Calculated properties

Cerium substituting for tantalum in orthorhombic SBT in Cmc21, no. 36 was studied in r2SCAN, where its minimum Ce–O interatomic distance in charge state +1 equals 2.13 Å, its displacement of Ce from the lattice site in charge state +1 equals 0.24 Å, its minimum Ce–O interatomic distance in charge state -1 equals 2.11 Å and its displacement of Ce from the lattice site in charge state -1 equals 0.13 Å. Within DD-RSH-CAM, cerium substituting for germanium in hexagonal germanium oxide is found to have a minimum Ce–O interatomic distance in charge state +2 of 1.95 Å, a displacement of Ce from the lattice site in charge state +2 of 1.51 Å, a minimum Ce–O interatomic distance in charge state +1 of 1.99 Å, a displacement of Ce from the lattice site in charge state +1 of 1.17 Å, a minimum Ce–O interatomic distance in charge state 0 of 2.05 Å and a displacement of Ce from the lattice site in charge state 0 of 0.23 Å.